DFT results

With GLLB-SC, we obtain for a freestanding sheet of gallium selenide (180°-twisted bilayer, Se-on-Ga stacking) a calculated min. direct gap of 2.528 eV. Calculations on a freestanding sheet of molybdenum disulfide (2L, θ = 180°, S atop S) with LAK yield a calculated min. direct gap of 1.952 eV. With GGA-PBE, we obtain for a freestanding sheet of indium monosulfide a calculated min. direct gap of 1.961 eV. With HSE, we obtain for a freestanding sheet of cadmium chloride (2L, θ = 180°, Cl atop Cl) a calculated min. direct gap of 5.229 eV. With r²SCAN, we obtain for a freestanding sheet of InSbSe₂Te (180°-twisted bilayer, Te-on-Se stacking) (remark: doubtful: the gap is so narrow that the bands may be crossed or inverted) a calculated min. direct gap of 0.651 eV. Calculations on a freestanding sheet of gallium(II) sulfide with optB88-vdW yield a calculated min. direct gap of 2.613 eV. With PBE+D3(BJ), we obtain for a freestanding sheet of ordered AlSe₀.₅S₀.₅ (2L, θ = 0°, Se-over-hollow registry) a calculated min. direct gap of 2.525 eV. With PBE+D3(BJ), we obtain for a freestanding sheet of indium monotelluride a calculated min. direct gap of 1.668 eV. Calculations on a freestanding sheet of WSeTe (180°-twisted bilayer, Te-on-Se stacking) with HSE06@PBE yield a calculated min. direct gap of 1.544 eV. Calculations on a freestanding sheet of SnSSe (180°-twisted bilayer, S-on-Se stacking) with optB86b-vdW yield a calculated min. direct gap of 0.968 eV. With PBE+D3(BJ), we obtain for a sheet of Sb2SeTe2 a calculated min. direct gap of 0.893 eV. Calculations on a sheet of GeBrI with HSE yield a calculated min. direct gap of 3.563 eV. With HSE06@PBE, we obtain for a freestanding sheet of molybdenum diselenide (2L, θ = 0°, Se-over-hollow registry) a calculated min. direct gap of 2.088 eV. With r2SCAN+D3(BJ), we obtain for a sheet of Bi2Te2S a calculated min. direct gap of 1.519 eV. Calculations on a freestanding sheet of Cd₂AsI (180°-twisted bilayer, I-on-As stacking) with PBE+D3(BJ) (remark: doubtful: the gap is so narrow that the bands may be crossed or inverted) yield a calculated min. direct gap of 0.070 eV. With PBE0@PBE, we obtain for a freestanding sheet of SnBiSbS₄ a calculated min. direct gap of 1.727 eV.